At the HSE06+D3(BJ) level, monoclinic HfS₂Se₄TiZr (Cm, No. 8) (remark: doubtful: it includes the strain energy of another functional's geometry) shows a ΔH_mix relative to Hf₂TiS₂Se₄ (C2/m) and Zr₂TiS₂Se₄ (C2/m) of 0.187 meV per atom.